DFT results

When Zr₅Fe₂Bi in I4/mcm is calculated with DFT (r2SCAN), the net magnetization is 0.0 Bohr magnetons per atom.
When VMnFeIr in F4̄3m is calculated with DFT (r2SCAN), the net magnetization is 1.2 Bohr magnetons per atom.
When RbNiPdF6 in C2 is calculated with r²SCAN+U, the net magnetization is 0.3 Bohr magnetons per atom.
We ran r²SCAN+rVV10 on BaOsCl₆ in R3̄m and found that its net magnetization is 0.0 Bohr magnetons per atom.
We ran r²SCAN+rVV10 on Rb₃Ce₂AcTe₆ in C2/m and found that its net magnetization is 0.0 Bohr magnetons per atom.
We ran r²SCAN+U on SrLaCuGaO₅ in Cc and found that its net magnetization is 0.0 Bohr magnetons per atom.
We ran r²SCAN+rVV10 on RbGdSiSe₄ in P2₁ and found that its net magnetization is 0.0 Bohr magnetons per atom.
When K₂MnPu₂Se₆ in C2/m is calculated with r²SCAN+rVV10, the net magnetization is 1.2 Bohr magnetons per atom.
We ran r²SCAN+U+rVV10 on Cs2LiCu2Br6 in C2/m and found that its net magnetization is 0.0 Bohr magnetons per atom.
We ran DFT (r2SCAN) on Sc3HfCu2 in P4mm and found that its net magnetization is 0.3 Bohr magnetons per atom.
When VPt₆Ag in P4/mmm is calculated with DFT (r2SCAN), the net magnetization is 0.0 Bohr magnetons per atom.
We ran DFT (r2SCAN) on Sr₄Al₃Sn in Pmm2 and found that its net magnetization is 0.1 Bohr magnetons per atom.
We ran r²SCAN+rVV10 on Cs₂PuO₂Br₄ in P2₁/c and found that its net magnetization is 0.2 Bohr magnetons per atom.
When Y₆ScPd₃ in Cmc2₁ is calculated with DFT (r2SCAN), the net magnetization is 0.0 Bohr magnetons per atom.
When Cs₂ReI₂Cl₄ in I4/mmm is calculated with r²SCAN+rVV10, the net magnetization is 0.0 Bohr magnetons per atom.
When Nb6NiRu in Pm-3 is calculated with DFT (r2SCAN), the net magnetization is 0.0 Bohr magnetons per atom.
When SrLa₂Ru in R3m is calculated with DFT (r2SCAN), the net magnetization is 0.0 Bohr magnetons per atom.
We ran DFT (r2SCAN) on ZrMnNi in Amm2 and found that its net magnetization is 0.9 Bohr magnetons per atom.
We ran r²SCAN+U on hausmannite (trimanganese tetraoxide) and found that its net magnetization is 0.0 Bohr magnetons per atom. When it is measured, the saturation moment per atom is 0.267 μB (in a field of 10 kOe).
We ran DFT (r2SCAN) on ScCoH₃ in Cmcm and found that its net magnetization is 0.0 Bohr magnetons per atom.
We ran DFT (r2SCAN) on GdCuAl₂ in Cmmm and found that its net magnetization is 0.0 Bohr magnetons per atom.
We ran r²SCAN+U on Mn₃Cr(PO₄)₄ in Pm and found that its net magnetization is 0.0 Bohr magnetons per atom.
When Gd₃(BO₃)₂F₃ in C2/c is calculated with DFT (r2SCAN), the net magnetization is 0.5 Bohr magnetons per atom.
We ran DFT (r2SCAN) on ScMnCoC₂ in I4̄m2 and found that its net magnetization is 0.0 Bohr magnetons per atom.
We ran DFT (r2SCAN) on Sc₄Mg₃Co₂ in P2/m and found that its net magnetization is 0.0 Bohr magnetons per atom.
We ran DFT (r2SCAN) on Sr₂GdBiO₆ in P2₁/c and found that its net magnetization is 0.0 Bohr magnetons per atom.
When Zr₂V₃Ni in P6₃/mmc is calculated with DFT (r2SCAN), the net magnetization is 0.0 Bohr magnetons per atom.
We ran DFT (r2SCAN) on V₂NiGe in P4/mmm and found that its net magnetization is 0.0 Bohr magnetons per atom.
We ran r²SCAN+rVV10 on UZrSe₄ in C2/m and found that its net magnetization is 0.3 Bohr magnetons per atom.
When LiAmS2 in R-3m is calculated with DFT (r2SCAN), the net magnetization is 1.5 Bohr magnetons per atom.
We ran DFT (r2SCAN) on La₃Sc₂ in R3̄m and found that its net magnetization is 0.0 Bohr magnetons per atom.
We ran DFT (r2SCAN) on ScV5Si5 in C2/m and found that its net magnetization is 0.0 Bohr magnetons per atom.